DFT results

Q: What does MACE-MPA-0 (machine-learned potential) give for Zr6Mn2FeRh3 in Cmmm?
A: The formation energy is -0.49 eV/atom.

Task: estimate the DFT-PBEsol result for MgCd₂ZnSO₃ in Pm (uniaxial strain ε = +1.6% along [010]).
Answer: mean atomic volume 15.7 Å³ per atom

Q: What does DFT (LDA) give for LaYTe₂F₂ in P2/m (remark: doubtful: it includes the strain energy of another functional's geometry)?
A: The formation energy is -2.66 eV/atom.

Task: estimate the PET-OMAD-S (machine-learned potential) result for Mg₆IrRh₂ in P3̄m1.
Answer: formation energy -0.28 eV/atom